Relaxed structures from a DFT study of the aqueous cleavage of the Si-H bond of Si-H at a corner of a ten-atom cage cut from silicon and capped with H, as on a (111) face (a cluster model of silicon) by HF with H3O⁺; 3 further explicit waters, its parts already together

They can include metastable forms and fragments. Learned potentials proposed many of the starting structures.

The reactants' complex (1 F, 26 H, 4 O and 10 Si atoms, charge +1, singlet), relaxed in B3LYP-D4 in a continuum of water:
41
pbc="F F F"
Si -1.968 2.286 -2.296
Si -0.262 0.725 -1.893
Si 1.603 1.854 -1.023
Si 1.038 2.893 1.004
Si -0.679 4.445 0.606
Si -2.555 3.35 -0.286
Si -3.306 1.751 1.262
Si -1.609 0.181 1.667
H -2.083 -0.841 2.646
Si -1.024 -0.868 -0.348
Si 0.293 1.26 2.519
F 0.063 -4.712 -1.307
O 0.233 -4.516 1.049
O 3.036 -2.053 -0.876
O 2.116 -2.656 1.599
O 1.562 -3.052 -2.544
H -1.508 3.299 -3.287
H -3.159 1.597 -2.866
H 0.12 0.036 -3.162
H 2.721 0.894 -0.795
H 2.082 2.869 -2.002
H 2.233 3.591 1.561
H -0.199 5.487 -0.344
H -1.052 5.123 1.879
H -3.637 4.343 -0.544
H -4.512 1.057 0.729
H -3.69 2.425 2.533
H 0.046 -1.863 -0.096
H -2.201 -1.586 -0.912
H 1.372 0.254 2.737
H -0.013 1.888 3.834
H 0.939 -3.691 -2.076
H 0.903 -3.817 1.284
H 0.128 -4.611 -0.241
H -0.611 -4.215 1.425
H 3.061 -1.084 -0.956
H 2.705 -2.243 0.043
H 2.817 -2.992 2.182
H 1.765 -1.869 2.05
H 1.015 -2.371 -2.976
H 2.214 -2.565 -1.78

The products' complex (1 F, 26 H, 4 O and 10 Si atoms, charge +1, singlet), relaxed in B3LYP-D4 in a continuum of water:
41
pbc="F F F"
Si 1.967 -1.955 -1.022
Si 3.026 -0.501 0.487
Si 4.21 1.15 -0.689
Si 2.733 2.366 -2.052
Si 1.699 0.903 -3.571
Si 0.503 -0.745 -2.401
Si -1.141 0.303 -1.09
Si -0.062 1.721 0.439
H -1.9 -3.178 -1.355
Si 1.403 0.53 1.836
Si 1.103 3.404 -0.713
F -1.224 2.432 1.401
O -2.229 0.907 3.559
O -3.092 -1.278 2.53
O -4.736 -0.733 0.617
O -1.178 -2.781 1.676
H 1.215 -2.998 -0.272
H 2.992 -2.634 -1.862
H 3.958 -1.269 1.362
H 5.254 0.51 -1.536
H 4.885 2.065 0.271
H 3.482 3.42 -2.795
H 0.774 1.661 -4.458
H 2.738 0.26 -4.422
H -0.166 -1.665 -3.366
H -2.047 1.112 -1.95
H -1.955 -0.703 -0.361
H 2.039 1.467 2.801
H 0.643 -0.492 2.606
H 0.155 4.182 -1.556
H 1.744 4.33 0.261
H -0.301 -2.415 1.877
H -1.701 -3.9 -1.216
H -1.98 1.566 2.883
H -2.912 1.335 4.099
H -2.739 -0.395 2.915
H -3.729 -1.073 1.759
H -5.557 -1.249 0.68
H -2.313 -1.839 2.176
H -4.365 -0.956 -0.253
H -1.196 -2.868 0.708
